Simulation summary

Task: estimate the MACE-MPA-0 (machine-learned potential) result for LaNi₂B₂C (I4/mmm, tetragonal) (on the lattice of LaIr2B2C) (remark: without LO-TO splitting).
Answer: maximum zone-center phonon frequency (no LO-TO splitting) 1170 1/cm

Task: estimate the HSE06 result for Mg₂CuAlSe₄ (I-42m, tetragonal) (-1.5% biaxial strain in the (100) plane).
Answer: lowest optical-branch frequency at the BZ center (negative for an imaginary mode) 65.04 1/cm

Q: What does PET-OMat-S (machine-learned potential) give for Ca2SnO4 (Imma)?
A: The directionally averaged lattice thermal conductivity κL at room temperature is 10.39 W/mK and the average lattice thermal conductivity of the isotopically pure crystal at room temperature is 10.54 W/mK.

Q: What does HSE06 give for Ti2AgAl3 (P3m1)?
A: The cell volume per atom is 16.8 Å³/atom.